DFT results

Task: estimate the LAK with a full core hole on r2SCAN geometries result for an O atom (neighbours Ga at 1.97 Å (which has 6 O), In at 2.10 Å (6 O), In at 2.11 Å (6 O), In at 2.40 Å (5 O)) in non-crystalline In–Ga–Zn oxide with [In]:[Ga]:[Zn] = 5:1:3 (quenched, defect-free, sample ID 4, 1 eV broadening applied, energy calibrant: measured ZnO peak) (remark: not checked against measurements; a learned potential made the glass).
Answer: peak cross-section of the O K-edge absorption (1st of 2 peaks) 1.09 Mb and peak cross-section of the O K-edge absorption (2nd of 2 peaks) 0.74 Mb

Q: What does HSE give for F on O's site next to Ti on Hf's site in monoclinic HfO2 (P21/c) (in its lowest form at each charge) (remark: the supercell may bias an open shell's anisotropy; not checked against measurements)?
A: The slope of the formation energy with tensile biaxial strain in the (001) plane (charge -1, Fermi level at the valence band top) is -45 meV/% and the slope of the formation energy with tensile strain under uniaxial stress along [100] (charge -1, Fermi level at the valence band top) is -62 meV/%.

Task: estimate the r2SCAN+rVV10 result for polar orthorhombic (space group No. 29) Hf$_{0.5}$Zr$_{0.5}$O$_{2}$ co-substituted with Al (6.25% of cation sites) and Gd (6.25% of cation sites) plus compensating O-site vacancies (3.12% of O sites) (cell and ions relaxed to zero stress, single Hf$_{14}$Zr$_{14}$Al$_{2}$Gd$_{2}$O$_{62}$ SQS cell) (remark: not checked against measurements).
Answer: mean optical permittivity 4.74

Q: What does PBE0-D3(BJ)//ωB97X-D3(BJ) give for gaseous SnCl3(NiPr2) (name: trichloro(diisopropylamido)tin) (remark: not checked against measurements; the ion is at best metastable)?
A: The adiabatic ionization energy is 7.78 eV.

Q: What does HSE06 ΔSCF on r2SCAN+rVV10 geometries give for a C atom (in C10H24MoN3; bonded to N and 3 C; one of 2 alike) of the adsorbed product of the step N-H* + Mo(NtBu)2(NMe2)2 → N-Mo(NtBu)2(NMe2)* + HNMe2 on NH$_{2}$/NH-terminated β-Si$_{3}$N$_{4}$(0001) with 6.0 NH$_{2}$ nm⁻² and 6.0 NH nm⁻² (θ = 0.67 nm⁻²) (remark: not checked against measurements; the product may have lower forms)?
A: The core-level C 1s binding-energy shift (relative to C bonded to N and 3 C in gaseous Mo(NtBu)2(NMe2)2) is -0.78 eV.

Q: What does DD-RSH-CAM give for the Pt$_\text{Al}$ defect in alpha-Al$_{2}$O$_{3}$?
A: The distance from the Pt atom to its nearest neighbour, O (charge 0) is 1.99 Å, the displacement of the Pt atom from the lattice site (charge 0) is 0.03 Å, the distance from the Pt atom to its nearest neighbour, O (charge -1) is 2.09 Å, the displacement of the Pt atom from the lattice site (charge -1) is 0.08 Å, the distance from the Pt atom to its nearest neighbour, O (charge -2) is 2.00 Å and the displacement of the Pt atom from the lattice site (charge -2) is 0.69 Å.

Task: estimate the RPBE result for an ordered substitutional alloy with Al occupying 1/4 of the Ga sites in gallium nitride (GaN) (P6$_{3}$mc, hexagonal) (wurtzite, charge-neutral Ga$_{3}$AlN$_{4}$ cell, space group P3m1, Al occupying entire (0001) planes, (10$\bar{1}$0)[$\bar{1}$2$\bar{1}$0] shear with all other stress components relaxed).
Answer: true shear stress (at 21% shear strain) 17.4 GPa, true shear stress (at 24.5% shear strain) 18.5 GPa, true shear stress (at 28% shear strain) 18.7 GPa and true shear stress (at 31.5% shear strain) 18.2 GPa

Q: What does optB88-vdW//rev-vdW-DF2 give for MoF$_{5}$* → MoF$_{4}$* + F* on Mo(111) (remark: the same calculation in rev-vdW-DF2 missed its lab check; it probably has a faster way to split; no saddle, as the path falls straight to the products; a reactant or product has no intact minimum; further bonds break past the saddle)?
A: The energy of the proposed path's top above the adsorbed reactant is 0.12 eV and the energy of the proposed path's top relative to the gas-phase reactant is -4.88 eV.

Task: estimate the a collision-limit estimate on PBE0-D3(BJ) result for the gas-phase reaction Ni(CO)3(SMe2) → Ni(CO)2(SMe2) + CO (remark: not checked against measurements).
Answer: log10 of an upper bound on the high-pressure rate constant in s⁻¹ (200 °C) 5.7, log10 of an upper bound on the high-pressure rate constant in s⁻¹ (300 °C) 7.8 and log10 of an upper bound on the high-pressure rate constant in s⁻¹ (400 °C) 9.3

Task: estimate the r²SCAN result for an In atom (neighbours O at 2.05, 2.15, 2.16, 2.21, 2.22 and 2.25 Å; nearest metal Ga at 3.01 Å) in non-crystalline InGaZnO$_{4}$ formed by cooling at 3 kelvin per picosecond (non-defective cell, melt-quench realization 4) (remark: not checked against measurements; a learned potential made the glass).
Answer: initial-state In 1s binding-energy shift (relative to its element's mean in the defect-free film) -0.12 eV

Q: What does scalar-relativistic Hartree-Fock give for an isolated neutral Y–Ag atom pair (collision: head-on, energy: CM frame, electronic state: lowest found) (remark: not checked against measurements)?
A: The distance of closest approach (at 1000 eV) is 0.683 Å and the distance of closest approach (at 3000 eV) is 0.4814 Å.

Q: What does rev-vdW-DF2 give for Co(CH3NC(CH3)NCH2)(Me-amd) adsorbed on Al/Co-terminated CoAl(110) (Me-amd: N,N'-dimethylacetamidinate)?
A: The shortest bond from adsorbate N to surface Co is 1.99 Å, the C-H bond length within the adsorbate is 1.22 Å, the longest C-N bond length within the adsorbate is 1.47 Å, the C-C bond length within the adsorbate is 1.50 Å, the longest Co-N bond length within the adsorbate is 2.10 Å and the Co-C bond length within the adsorbate is 2.14 Å.

Task: estimate the PBEsol ΔSCF on HSE06 geometries result for an O atom (bonded to 2 Si at 1.62 to 1.69 Å and 1 Hf at 2.40 Å; 2.5 Å from the defect's centre; 0.8 Å into the amorphous SiO2 from the interface) at an O vacancy with added F (charge +1; 0.1 Å into the amorphous HfO2 from the interface) in a stack of a-HfO$_{2}$-coated a-SiO$_{2}$ (remark: atoms' shifts narrowly missed their lab check; one small model of the interface).
Answer: core-level O 1s binding-energy shift (relative to the same atom without the defect) 0.68 eV, initial-state part of the O 1s shift (relative to the same atom without the defect) 0.60 eV and final-state (screening) part of the O 1s shift (relative to the same atom without the defect) 0.08 eV

Q: What does r2SCAN+rVV10 give for the reaction Al(PMe3)* + PMe3(g) → Al(PMe3)2* at a top Al atom (originally bonded to 4 F and 2 O) on amorphous AlOF (in a rebuilt form of the surface, 1.39 nm² cell) (remark: not checked against measurements; a state may be metastable; one site of one small amorphous model)?
A: The reaction energy of the ligand's uptake is 0.21 eV.

Q: What does RPBE give for copper vacancy hopping in fcc Cu (path: a nearest-neighbour hop)?
A: The migration barrier is 0.69 eV.

Q: What does rev-vdW-DF2 give for an ordered monolayer of the phosphonic acid C10H6F17O3P (R-PO(OH)2 → RPO3H* + H*, R = 1H,1H,2H,2H-perfluorodecyl, H* on a surface anion) on bare monoclinic WO3(001) (1.84 molecules per nm², 1 per cell) (remark: protons moved, so the layer isn't quite the equation's product)?
A: The number of gauche bonds in the tails is 0 per cell, the mean number of bonds to the surface is 1 per molecule and the bond length from the molecule's O to the surface's W is 2.14 Å.

Q: What does r2SCAN+rVV10 on rev-vdW-DF2 geometries give for an ordered monolayer of the sulfonic acid C10H5F17O3S (R-SO3H → RSO3* + ½ H2, R = 1H,1H,2H,2H-perfluorodecyl) on clean W(110) (2.83 × 10¹⁴ molecules/cm², 1 per cell) (remark: not checked against measurements)?
A: The reaction energy per molecule (from the uncoated surface and the gas, negative if favourable) is -3.37 eV and the work function of the uncoated surface is 5.03 eV.

Task: estimate the RPBE//rev-vdW-DF2 result for Pt3I8 (P41212) (remark: not checked against measurements).
Answer: harmonic enthalpy of formation at 298 K (from solid Pt and I2 gas at 1 bar) -0.123 eV/atom

Task: estimate the r²SCAN result for the ($\bar{1}$11) interface between twin-related β-Ga$_{2}$O$_{3}$ domains (remark: from thin grains and few k-points, so it can be tenths of an eV off).
Answer: highest occupied level relative to the bulk valence band maximum 0.16 eV and lowest empty level relative to the bulk conduction band minimum -0.22 eV

Task: estimate the HSE06 on r2SCAN geometries result for the anti-phase boundary on the (110) plane in cubic BN (F$\bar{4}$3m, cubic) (after in-plane rigid-body translation from the ideal structure, hole concentration 2×10²⁰ cm⁻³) (remark: not checked against measurements; the cell has little or no gap).
Answer: fault energy 5997 mJ/m²

Q: What does ωB97M-V//ωB97X-D3(BJ) give for the gas-phase dissociation Hhfac⁻ → CF3C(OH)CHCO + CF3⁻ (parent molecule: hexafluoroacetylacetone (enol)) (remark: not checked against measurements)?
A: The dissociation energy at 0 K is 3.63 eV.

Q: What does r2SCAN-D4//ωB97X-D3(BJ) give for the gas-phase ion-pair formation e⁻ + GeH2(NMe3) → GeH(NMe3)⁺ + H⁻ + e⁻ (remark: not checked against measurements)?
A: The thermochemical threshold energy at 0 K is 8.39 eV.

Task: estimate the harmonic transition-state theory on RPBE//rev-vdW-DF2 result for the reaction Ru(C2H5)Cp(CO)2* → Ru(C2H4)Cp(CO)2* + H* on Ru(0001) precovered with 5.0 O per nm² (A = 1.59 nm²) (remark: may be too fast, as any rise to the separated fragments isn't counted).
Answer: log10 of the reaction probability per collision from the gas (300 °C, if the layer doesn't block it) -19.8

Q: What does PBE0-D3(BJ)//ωB97X-D3(BJ) give for the gas-phase dissociative electron attachment e⁻ + InEt(hmds) → In(hmds)⁻ + C2H5 (hmds: bis(trimethylsilyl)amido) (remark: not checked against measurements)?
A: The thermochemical threshold energy at 0 K is 0.13 eV.

Q: What does HSE06 on r2SCAN+rVV10 geometries give for trilayer MoSe$_{2}$/MoSe$_{2}$/WSe$_{2}$ (AbA/CaC/AbA, bottom layer first) (stacking notation starts at the bottom, capitals mark anions, common in-plane lattice imposed on the layers) (remark: not checked against measurements)?
A: The share of the conduction band minimum on layer 2 from the bottom is 100 % and the share of the conduction band minimum on layer 3 from the bottom is 0.00 %.

Task: estimate the HSE result for the Y$_\text{i}$ defect in diamond cubic Si (Fd$\bar{3}$m, cubic) (spin magnetic moments of 2 and 3 μB in charge states +1 and 0, respectively) (remark: the spin is unsure).
Answer: mass-weighted displacement ΔQ between the charge states (+1/0) 0.76 amu^½ Å and largest displacement of an atom between the charge states (+1/0) 0.04 Å

Task: estimate the r2SCAN on HSE06 geometries result for the (Vac$_\text{In}$ + Sn$_\text{In}$) complex in bixbyite In$_{2}$O$_{3}$ (Ia$\bar{3}$, cubic) (charge -1, spin 1/2, on the In site with 6 O at a mean 2.18 Å and the In site with 6 O at a mean 2.19 Å, about C1 symmetry, nucleus: O with 3 In at 2.20 to 2.28 Å, with the most spin) (remark: this charge is never the stable one; in a test radical the isotropic part was over 25% off the all-electron value).
Answer: isotropic ¹⁷O hyperfine coupling a -91.3 MHz and axial ¹⁷O hyperfine coupling b (A∥ = a + 2b) -112 MHz

Task: estimate the r2SCAN+rVV10 result for a shorted capacitor of polar (Pca21) Hf0.5Zr0.5O2 (001) between W(110) electrodes (8 cation planes thick, ordered alloy, bcc W strained to fit the film, abrupt single-domain model, polarization counted from cubic fluorite, with 1 O added for each outermost cation at its top interface) (remark: not checked against measurements).
Answer: difference between the polarities in the two interfaces' mean electron barrier (polarized up minus down) -0.57 eV, energy difference between the polarities (polarized up minus down) -0.05 J/m² and voltage on the top electrode that makes both polarities equally stable (to first order) 0.05 V

Q: What does B2GP-PLYP-D3(BJ)//ωB97X-D3(BJ) give for gaseous NiCl2(NH3) (name: amminedichloronickel) (remark: not checked against measurements; an electronic state is unsure)?
A: The vertical ionization energy is 10.46 eV.

Q: What does rev-vdW-DF2 with HSE06 band edges give for the Cl$_\text{i}$ defect in FeSi-type RuSi (each chemical potential set to the energy per atom of the pure element) (remark: an unsure finite-size correction; a lower state may be missing; not checked against measurements)?
A: The formation energy with Fermi level in mid gap is 6.89 eV and the most stable charge with Fermi level in mid gap is 1 e.

Task: estimate the ωB97M-V/SMD//B3LYP-D4 result for the first intermediate in the aqueous cleavage of the Si-Si bond of Si(OH)3-SiH3 (a cluster model of silicon) by water (helped by ethylenediamine) (3 further explicit waters, etchant at 1 mol/L, associative path; at this point: adduct).
Answer: Si-Si Wiberg bond order (bond to the leaving group) 0.84, intrinsic atomic orbital charge on the central Si 1.54 e and intrinsic atomic orbital charge on the leaving Si 0.22 e

Q: What does HSE give for the Cl$_\text{i}$ defect in cubic O$_{3}$SrTi (Pm$\bar{3}$m, cubic) (remark: the guest may have taken a host atom's site)?
A: The distance from the Cl atom to its nearest neighbour, Ti (charge +1) is 2.31 Å and the distance from the Cl atom to its nearest neighbour, Ti (charge -1) is 2.35 Å.